DFT results

r²SCAN+U run on Sr2Ti2AsF5 (Fmm2) finished: largest atomic moment = 1.17 μB, magnetisation = 0.00 T, lead of parallel spins over the best other order = -144 meV per magnetic atom
r2SCAN run on Nb₂Fe₂La₃Sr₂P₂N₇ (I4/mmm, #139) finished: largest atomic moment = 2.68 μB, magnetisation = 0.00 T, size of the spin polarisation at Fermi level = 0.00 %, lead of parallel spins over the best other order = -419.9 meV per magnetic atom
r²SCAN+rVV10 run on bismuth scandium aluminum telluride (BiSc₂AlTe₅) (P6₃/mmc, #194) (remark: the magnetic order is undecided) finished: largest atomic moment = 0.58 μB, magnetisation = 0.00 T, size of the spin polarisation at Fermi level = 0.00 %, lead of parallel spins over the best other order = 0.0 meV per magnetic atom
r2SCAN run on Mn5GaSe8 (F-43m) finished: largest atomic moment = 4.11 μB, magnetisation = 0.45 T, size of the spin polarisation at Fermi level = 98 %, lead of parallel spins over the best other order = -10 meV per magnetic atom
r2SCAN run on Ti-Mn compound TiMn₂ (R-3m, #166) finished: largest atomic moment = 2.59 μB, magnetisation = 0.51 T, size of the spin polarisation at Fermi level = 9 %
r²SCAN+U+rVV10 run on FeSb₃O₆ (Cc, #9) finished: largest atomic moment = 3.67 μB, magnetisation = 0.00 T, lead of parallel spins over the best other order = -196 meV per magnetic atom
r²SCAN+U run on Sr3NiO4 (I4/mmm) finished: largest atomic moment = 1.67 μB, magnetisation = 0.00 T, lead of parallel spins over the best other order = -44 meV per magnetic atom
r²SCAN+rVV10 run on MoPNSe₃ (Pmma, #51) finished: largest atomic moment = 0.62 μB, magnetisation = 0.00 T, size of the spin polarisation at Fermi level = 0.00 %, lead of parallel spins over the best other order = -32 meV per magnetic atom
r²SCAN+U run on MnFe2O4 (Pc) finished: largest atomic moment = 4.04 μB, magnetisation = 0.00 T, lead of parallel spins over the best other order = -268 meV per magnetic atom; vs measured: MnFe2O4 (spinel, Fd-3m): ordered moment 4.6 μB (powder, for Mn, 4.2 K, mean over tetrahedral A site, about 81% Mn, rest Fe, neutron diffraction), saturation magnetisation 0.503 T (293 K)
r²SCAN+U+rVV10 run on AgMnSbO4F2 (P21/c) finished: largest atomic moment = 2.55 μB, magnetisation = 0.00 T, lead of parallel spins over the best other order = -4 meV per magnetic atom
r²SCAN+U run on CuMoO4 (I41md) finished: largest atomic moment = 0.74 μB, magnetisation = 0.00 T, lead of parallel spins over the best other order = -3 meV per magnetic atom
r2SCAN run on Th2MnFeCo2Si4 (P-4m2) (remark: the magnetic order is undecided) finished: largest atomic moment = 3.42 μB, magnetisation = 0.21 T, size of the spin polarisation at Fermi level = 67 %, lead of parallel spins over the best other order = -1 meV per magnetic atom
r²SCAN+U+rVV10 run on titanium tungsten oxide (TiW₂O₇) (Pc, #7) finished: largest atomic moment = 0.87 μB, magnetisation = 0.00 T
r²SCAN+U run on V4WO9 (P-1) finished: largest atomic moment = 1.51 μB, magnetisation = 0.13 T, lead of parallel spins over the best other order = -34 meV per magnetic atom
r²SCAN+U run on lutetium nickel oxide (Lu₂NiO₅) (P-1, #2) finished: largest atomic moment = 1.27 μB, magnetisation = 0.00 T, lead of parallel spins over the best other order = -18 meV per magnetic atom
r²SCAN+U run on barium nickel palladium oxide (Ba₂NiPdO₅) (P2₁/c, #14) finished: largest atomic moment = 0.86 μB, magnetisation = 0.00 T, lead of parallel spins over the best other order = -10 meV per magnetic atom
r2SCAN run on Co-Cu compound Co₃Cu₅ (R-3m, #166) finished: largest atomic moment = 1.95 μB, magnetisation = 0.24 T, size of the spin polarisation at Fermi level = 11 %, lead of parallel spins over the best other order = -15 meV per magnetic atom
r2SCAN run on Fe-Rh-Pt compound Fe₄Rh₃Pt (I4/mmm, #139) finished: largest atomic moment = 3.41 μB, magnetisation = 0.00 T, size of the spin polarisation at Fermi level = 0.00 %, lead of parallel spins over the best other order = -5 meV per magnetic atom
r2SCAN run on Sr10Ni5O19 (Immm) (remark: the magnetic order is undecided) finished: largest atomic moment = 0.75 μB, magnetisation = 0.07 T, size of the spin polarisation at Fermi level = 72 %, lead of parallel spins over the best other order = 0.0 meV per magnetic atom
r²SCAN+U run on CdMn2UO6 (R3) finished: largest atomic moment = 4.19 μB, magnetisation = 0.00 T, lead of parallel spins over the best other order = -17 meV per magnetic atom
r²SCAN+rVV10 run on NiSi₂S₅ (Pnma, #62) finished: largest atomic moment = 1.41 μB, magnetisation = 0.00 T, lead of parallel spins over the best other order = -7 meV per magnetic atom
r2SCAN run on barium lanthanum oxide (BaLa₃O₃) (P4/nmm, #129) (remark: the magnetic order is undecided) finished: largest atomic moment = 0.07 μB, magnetisation = 0.00 T, size of the spin polarisation at Fermi level = 4 %
r2SCAN run on yttrium beryllium silicide (Y₂BeSi₂) (Amm2, #38) finished: largest atomic moment = 0.08 μB, magnetisation = 0.03 T, size of the spin polarisation at Fermi level = 8 %, lead of parallel spins over the best other order = 13.6 meV per magnetic atom
r2SCAN run on titanium nickel germanide (Ti₂NiGe₂) (Pm, #6) (remark: the magnetic order is undecided) finished: largest atomic moment = 0.30 μB, magnetisation = 0.01 T, size of the spin polarisation at Fermi level = 4 %, lead of parallel spins over the best other order = 0.0 meV per magnetic atom